BaMn2Bi2 [I4/mmm, no. 139] by r2SCAN (remark: without LO-TO splitting) -> maximum zone-center phonon frequency (no LO-TO splitting) 184 cm^-1
Au2HgSiS3Te [Cm, no. 8] by r2SCAN (remark: without LO-TO splitting) -> maximum zone-center phonon frequency (no LO-TO splitting) 508 cm^-1
La2CuBiS5 [Ima2] by HSE06 (remark: without LO-TO splitting) -> maximum zone-center phonon frequency (no LO-TO splitting) 355 cm^-1
VCo3Ga2 [P4/mmm, no. 123] by PBEsol (remark: without LO-TO splitting) -> maximum zone-center phonon frequency (no LO-TO splitting) 303 cm^-1
FeIn [Pm-3m, no. 221] by PBEsol (remark: without LO-TO splitting) -> maximum zone-center phonon frequency (no LO-TO splitting) 213 cm^-1
Zr5Mo [C2/m, no. 12], +2.4% biaxial strain in (001), no Poisson relaxation by PBEsol (remark: without LO-TO splitting) -> maximum zone-center phonon frequency (no LO-TO splitting) 185 cm^-1
ordered CdS0.5Te0.5 [Pmn21, no. 31] by PBEsol (remark: without LO-TO splitting) -> maximum zone-center phonon frequency (no LO-TO splitting) 269 cm^-1
Sr2ScSbO6 [C2/m, no. 12] by MACE-MPA-0 (machine-learned potential) (remark: without LO-TO splitting) -> maximum zone-center phonon frequency (no LO-TO splitting) 733 cm^-1